First-principles data

[r2SCAN meta-GGA] BaSrB2Se5 (space group P1, triclinic) (remark: doubtful): electron effective mass m* = 1.54 m_0